Simulation summary

Compound	Space group	System	Theory	Remark	Magnetization M [μB per atom]
GaCrS3	Cmc2_1, #36	-	optPBE-vdW	-	0.60
GaNi2Mg	P4/mmm, #123	on the lattice of MgPd2Ga	r²SCAN	-	0.12
Mn3InC	Pm-3m	-	LDA (VWN)	-	1.33
IrBaSiO6	P312, #149	-	r²SCAN	-	0.32
MnNi5	Cmmm	-	optB86b-vdW	-	1.01
Co2Ni4Pt3	C2/m	-	r²SCAN	-	0.87
Mn2Pd3Cu	P4/mmm	-	HSE	doubtful: it relaxed to a cell whose proportions differ from the given one's by over 8%	0.00
Mn3MgSeTe3	C2, #5	on the lattice of MgMn3STe3	HSE	-	0.00
AlMnIr2	P4/mmm, #123	-	GGA-PBEsol	-	1.03
Ba2CrSbO6	Fm-3m	+0.75% biaxial strain in the (111) plane	PBE0	-	0.30
MnSr2O2Cl2	I4/mmm, #139	+1.6% uniaxial strain along [001], other dimensions held	r2SCAN+rVV10	-	0.71
LaFeF6	Fm-3m	+1.6% biaxial strain in the (110) plane	r²SCAN	-	0.62
AgNi5	P4/mmm, #123	on the lattice of Pd5Ag	LDA	doubtful: a control may not isolate what it is meant to, or may not be quite as described	0.53
VTiI6	P-31m, #162	-	rVV10	not the ground state	0.35
NiMg3O4	Pm-3m, #221	-	LDA	-	0.00
RhAuMnHf	F-43m, #216	-	r²SCAN	-	1.17